* Bi4Pt3Te2 [P31m]: rev-vdW-DF2 density ρ 11.58 g/cm³, energy relative to competing phases 15 meV/atom, density of states at the Fermi level 0.42 per eV per atom